DFT results

Within RPBE ΔSCF on r²SCAN+rVV10 geometries, a surface Mo atom (bonded to O and 10 Mo, and to S of the adsorbate; 1.1 Å below the adsorbate-free surface's top heavy atom) beside intact adsorbed MeSH on half-monolayer (2×1) phase of O in triply coordinated sites on Mo(110) (coverage 0.89 per nm²) (remark: its lab check passed, but had no case like this; at best metastable, as a reacted form is lower) is found to have a core-level Mo 3d5/2 binding energy (from the Fermi level, calibrated to one measured line) of 228.04 eV and a core-level Mo 3d5/2 binding-energy shift (relative to the substrate's own line) of 0.15 eV.